First-principles data

1. alpha-Al2O3 (space group R-3c), C on O's site next to Ge on Al's site, charge 0, spin 1/2, about C1 symmetry, nucleus: Al with 5 O at 1.86 to 2.05 Å and 1 C at 2.03 Å, 2.03 Å from the atom with the most spin: r2SCAN on HSE06 geometries (remark: the isotropic part lacks core polarization) ²⁷Al isotropic hyperfine coupling constant 65.8 MHz, b(²⁷Al) = (A_∥ − A_iso)/2 7.72 MHz